At the ωB97M-V/C-PCM//B3LYP-D4 with no outer waters and a literature proton hydration energy level, the aqueous half-reaction [WO2(OH)(H2O)3]⁺ + e⁻ ⇌ [WO(OH)3(H2O)2] (remark: the same calculation in ωB97M-V/SMD missed its lab check) shows a standard half-cell reduction potential versus SHE of 0.15 V.

At the PBE0-D3(BJ)/SMD//B3LYP-D4 with 12 explicit outer waters level, the aqueous half-reaction [WO2Cl2(H2O)2] + H⁺ + e⁻ ⇌ [WOCl2(OH)(H2O)2] (remark: the method's mean absolute error on like measurements is 0.19 V) shows a standard half-cell reduction potential versus SHE of 0.26 V.

At the ωB97M-V/SMD//B3LYP-D4 with 12 explicit outer waters level, the one-electron reduction of [MnF$_{2}$(H$_{2}$O)$_{4}$]⁺ to [MnF$_{2}$(H$_{2}$O)$_{4}$] in aqueous solution (remark: the method's mean absolute error on like measurements is 0.19 V) shows a standard half-cell reduction potential versus SHE of 1.03 V.

According to ωB97M-V/C-PCM//B3LYP-D4 with no outer waters and a literature proton hydration energy, the aqueous half-reaction [MoOF3(H2O)2] + e⁻ ⇌ [MoF3(OH)2(H2O)]⁻ (remark: the same calculation in ωB97M-V/SMD missed its lab check) has a standard half-cell reduction potential versus SHE of -0.21 V.

According to DLPNO-CCSD(T)/CBS//B3LYP-D4 plus ωB97M-V/SMD solvation with no outer waters, the aqueous half-reaction [SnCl4(OH)2]²⁻ + 2 H⁺ + 2 e⁻ ⇌ [SnCl4]²⁻ + 2 H2O (remark: the same calculation in ωB97M-V/SMD missed its lab check; the method's mean absolute error on like measurements is 0.29 V) has a standard half-cell reduction potential versus SHE of 0.26 V.

At the PBE0-D3(BJ)/SMD//B3LYP-D4 with 12 explicit outer waters level, the aqueous half-reaction [RuF2(OH)3(H2O)]⁻ + H⁺ + e⁻ ⇌ [RuF2(OH)2(H2O)2]⁻ (remark: the method's mean absolute error on like measurements is 0.19 V) shows a standard half-cell reduction potential versus SHE of 0.65 V.

At the r²SCAN-D4/SMD//B3LYP-D4 with no outer waters level, the aqueous half-reaction [Au(OH)2(H2O)2]⁺ + 2 H⁺ + 2 e⁻ ⇌ [Au(H2O)2]⁺ + 2 H2O (remark: the same calculation in ωB97M-V/SMD missed its lab check; the method's mean absolute error on like measurements is 0.26 V) shows a standard half-cell reduction potential versus SHE of 1.13 V.

At the PBE0-D3(BJ)/SMD//B3LYP-D4 with 12 explicit outer waters level, the aqueous half-reaction [WO2(OH)2(H2O)2] + H⁺ + e⁻ ⇌ [WO(OH)3(H2O)2] (remark: the method's mean absolute error on like measurements is 0.19 V) shows a standard half-cell reduction potential versus SHE of -0.46 V.